First-principles data

| formula | symmetry | theory | thermal pressure at 300 K (a) [MPa/K] | thermal pressure at 300 K (b) [MPa/K] | thermal pressure at 300 K (c) [MPa/K] |
|---|---|---|---|---|---|
| Hf5Si3 | P6_3/mcm, hexagonal | r2SCAN | 2.5 | 2.5 | 4.2 |
| 3R-InSe | - | r2SCAN+rVV10 | 0.96 | 0.96 | 0.63 |
| Gd2Mo2O7 | I4_1/a, tetragonal | r2SCAN+U | 5.1 | 5.1 | 5.5 |
| ilmenite-type MgGeO3 | - | r2SCAN | 4.1 | 4.1 | 3.9 |